PtSiS3 (C2/m) / rVV10 / atomic volume 21 Å³ per atom
Cs<sub>2</sub>Cu<sub>2</sub>Cl<sub>2</sub>IBr (#38) / DFT-PBEsol / atomic volume 30 Å³ per atom